Computed values

Formula; Space group; Theory; Remark; Frequency of the lowest Γ-point optical mode (negative values denote imaginary frequencies) [1/cm]
LaNiCu2; P-1; MACE-MPA-0 (machine-learned potential); doubtful: it relaxed to a cell whose proportions differ from the given one's by over 8%; 49.62
NiAgCu4; P-3m1; PBEsol; -; 50.73
Nb4Ru; C2/m; PBEsol; -; 135.7
Sr2Pd2Zn3; C2/m; PBEsol; -; 68.42